{"compound": "Sb2AsTe2", "space_group": "C2/m, No. 12", "method": "HSE06+D3(BJ)", "computed energy gap [eV]": 0.00}
{"compound": "SnCd3S2Se2", "space_group": "Pmm2, No. 25", "method": "r²SCAN", "V/N [Å³/atom]": 22.6}
{"compound": "Ge2Si2C", "space_group": "Cm", "system": "neutral C vacancy (site 1 of 2), 50-atom cell, from the pure elements", "method": "SevenNet-0 (machine-learned potential)", "defect formation enthalpy ΔHf [eV]": -0.14}
{"compound": "Sn2In3RhSr3", "space_group": "P31m, No. 157", "method": "PBEsol", "remark": "doubtful: the average over energy may be far from the value at the Fermi level itself, and can even change the other way", "DOS near EF (about ±0.4 eV) [states/eV per atom]": 0.533}